Computed values

DFT (r2SCAN) gives AlB2-type TiB2 in P6/mmm a net magnetic moment of 0.0 μB/atom.
DFT (r2SCAN) predicts that Tb2MgNi9Zn3B3 in R-3m (remark: 4f moments left out) has a net magnetic moment of 0.0 μB/atom.